DFT results

NbCa₂O₄ (space group Pbca, No. 61) (NSP calculation) was studied in r2SCAN+rVV10, where its volume per atom equals 13 Å³/atom.